First-principles data

r2SCAN+rVV10 gives Na2BiAsTe4 [P2/m] a nearest neighbours (As–Te) of 2.94 Å, a nearest neighbours (Bi–Te) of 3.11 Å and a nearest neighbours (Na–Te) of 3.15 Å. DFT-r2SCAN gives NaMgCoH6 [F-43m] an energy of formation of -0.30 eV per atom.